{"formula": "hydroxylated α-cristobalite SiO2(101) with 4.9 single silanols per nm²", "case": "reaction O-GaMe2* + O3 → O-GaMe(CH2-OOOH)* (oxidant's insertion; following O-H* + GaMe3 → O-GaMe2* + CH4; the grafted Ga is bonded to one O and one OH of the surface), 1.63 nm² cell", "xc": "HSE06-D3(BJ)//r2SCAN+rVV10", "remark": "not checked against measurements; one determinant describes ozone poorly", "transition-state energy relative to the separated reactants [eV]": 0.51, "backward reaction barrier [eV]": 2.65}